Calculations on C15H14CoN2O4 (P-1) with r2SCAN+rVV10 yield a pressure coefficient of the band gap dE_g/dP of 67.5 meV/GPa, a calculated volume deformation potential of the band gap a_V of -1.02 eV, a calculated volume deformation potential of the minimum direct band gap of -1.01 eV, a d(log moment)/d(log volume) of 0.02 and a hydrostatic bulk modulus of 15.0 GPa.
With r2SCAN+SOC, we obtain for Ba2HTeF (I-4m2, no. 119) a VB spin splitting of 0.00 meV and a spin splitting of the conduction band of 0.00 meV.
Calculations on AcMnPtO6 (P312) with r²SCAN yield a total magnetic moment per atom of 0.2 μ_B/atom.
With r²SCAN, we obtain for Ga3Pt2Mg4 (C2/m, no. 12) a CIE L* of 83, an a* (CIELAB colour) of -1, a CIELAB b* of 5 and a chroma in the CIE L*a*b* colour space of 6.